compound, symmetry, system, method, vibrational wavenumber in the harmonic approximation using a cell with 64 sites and a single k point [cm^-1]
diamond cubic Si, Fd-3m, "Sn on Si's site next to interstitial C, charge +1, Cs symmetry, local vibrational mode: the highest of 2", HSE06 at r²SCAN's lattice, 991